DFT results

[AM05] SrCaTa2N2O4 (Pm) (remark: doubtful: the cell and its end members may not have kept one structure): mixing enthalpy with respect to Pmc21 SrTaNO2 and Pmc21 CaTaNO2 = 7.993 meV per atom